Simulation summary

1. the reaction Ru(cymene)(tmm)* → Ru(cymene)* + tmm* on Ru(0001) precovered with 7.5 NH per nm², 1.59 nm² cell, cymene: p-cymene, tmm: trimethylenemethane: harmonic transition-state theory on RPBE//rev-vdW-DF2 (remark: the layer has a lower arrangement that the search missed; the layer rearranges into a lower form than its reference; only an estimate, as no saddle converged; may be too fast, as any rise to the separated fragments isn't counted) log10(reaction probability per collision from the gas) at 300 °C, site blocking by the layer ignored -43.9
2. reaction Rh(EtCp)(chd)* → Rh(cyclo[C(CHCH3)CHCHCHCH])(chd)* + H* on Rh(111) precovered with 1.3 (EtCp) per nm², 1.57 nm² cell, chd: 1,3-cyclohexadiene: harmonic transition-state theory on RPBE//rev-vdW-DF2 (remark: any barrier to entering the layer is left out; may be too fast, as any rise to the separated fragments isn't counted) log10(reaction probability per collision from the gas) at 300 °C, site blocking by the layer ignored -18.4
3. reaction Mo(PhEt)2* → Mo(PhEt)* + PhEt* on Mo(110) precovered with 4.6 O per nm², 1.75 nm² cell, PhEt: ethylbenzene: harmonic transition-state theory on RPBE//rev-vdW-DF2 (remark: the path may rise further; any barrier to entering the layer is left out; only an estimate, as no saddle converged; may be too fast, as any rise to the separated fragments isn't counted) log10(reaction probability per collision from the gas) at 300 °C, site blocking by the layer ignored -18.5
4. the reaction CH3CHCH2* → CH2CHCH2* + H* on Ir(211) precovered with 7.3 CO per nm², 1.09 nm² cell: harmonic transition-state theory on optB88-vdW//rev-vdW-DF2 (remark: the same calculation in rev-vdW-DF2 missed its lab check on clean surfaces' barriers; the layer has a lower arrangement that the search missed; the barrier may be too high, as the path starts above the reactants' lowest state; the layer rearranges into a higher form than its reference, and a lower one may exist; any barrier to entering the layer is left out) log10(reaction probability per collision from the gas) at 300 °C, site blocking by the layer ignored 0.0